When Tl2LiYI6 (Fm-3m, cubic) is calculated with PBEsol, the E_form is -1.1 eV per atom.
We ran HSE06 on TiSi4C5 (Imm2, orthorhombic) and found that its E_form is -0.2 eV per atom.
We ran PBEsol on BeCuAgSiS4 (I-4, tetragonal) and found that its E_form is -0.6 eV per atom.
We ran r2SCAN on NiRhAl3 (Cmcm, orthorhombic) and found that its E_form is -0.7 eV per atom.
We ran LDA on Ag3CuIn2 (Pm) and found that its E_form is 0.0 eV per atom.
When HfTiSn2S4Se4 (P1) is calculated with rVV10 (remark: doubtful: it relaxed to a cell whose proportions differ from the given one's by over 8%), the E_form is -0.8 eV per atom.
We ran PBEsol on Ba2LaZrO6 (C2/m, monoclinic) and found that its E_form is -3.0 eV per atom.
When YAuOSe (P4/nmm, tetragonal) is calculated with HSE06, the E_form is -2.0 eV per atom.